Calculated properties

| Compound | Symmetry | System | Functional | Remark | Result |
|---|---|---|---|---|---|
| WC-type RuB | - | under an applied pressure of 4.5 GPa | rSCAN | - | density of states within about 0.2 eV of the Fermi level 0.263 states/eV per atom; mean Fermi velocity 6.988 10⁵ m/s |
| Fe3MoB4 | Pm | - | PET-OMat-S (machine-learned potential) | - | shear modulus (Hill average) 137.3 GPa; Young's modulus (Hill average) 345.3 GPa; Poisson's ratio (Hill average) 0.257; longitudinal speed of sound in a polycrystal 7.596 km/s; transverse speed of sound in a polycrystal 4.341 km/s; elastic Debye temperature 697.3 K |
| Al3MnY3SiGe | P-6 | in the ferromagnetic phase | mBEEF | - | magnetic moment 0.3 μB/atom |
| NiCo3Pt | R3m | -1.5% axial strain in the [010] direction | HSE | doubtful: the cell isn't fully relaxed | calculated band gap 0.0 eV |
| In2YKCl6 | R3 | 40% unlike-species pairs, R3 ordering | HSE | doubtful: it relaxed to a cell whose proportions differ from the given one's by over 8% | volume 35 Å³/atom |
| Zn3AuY2 | P4mm | - | GGA-PBEsol | - | bulk modulus 77 GPa |
| CuRu5W2 | Amm2 | - | MACE-MPA-0 (machine-learned potential) | - | bulk modulus 324 GPa |
| CuMoZr6 | Pmmm | - | GGA-PBEsol | - | lowest optical phonon at the zone centre (negative if imaginary) 71.46 cm⁻¹ |
| PdPtRhCr | P4mm | - | GGA-PBEsol | - | magnetic moment 0.0 μB/atom |
| layered hexagonal MoMgN2 | - | +1% strain along [11-20], no Poisson relaxation | PBEsol0 | - | calculated smallest direct gap 3.095 eV |
| Zn4Mg4Se7Te | P3m1 | - | r²SCAN | - | electron effective mass 0.17 m_e |
| TiPtSi2 | Pmmm | - | PET-MAD-S 1.6 (machine-learned potential) | doubtful: it relaxed to a cell whose proportions differ from the given one's by over 8% | shear modulus (Hill average) 52.78 GPa; Young's modulus (Hill average) 143.3 GPa; elastic constant C11 218.7 GPa; elastic constant C12 139.7 GPa; elastic constant C13 128.9 GPa; elastic constant C33 275.7 GPa |
| Hg3SnPb2As3Sb3 | Cm | - | GGA-PBEsol | - | volume 32 Å³/atom |
| In4SnTe4 | Pa-3 | - | LDA | - | volume 33 Å³/atom |
| HfAc2N2O2 | I4/mmm | - | mBEEF | - | calculated smallest direct gap 1.575 eV |
| LaCrO3 | R-3c | +1.5% biaxial strain in the (10-10) plane | mBJ | doubtful | hole mass (harmonic mean over directions) 4.619 m_e |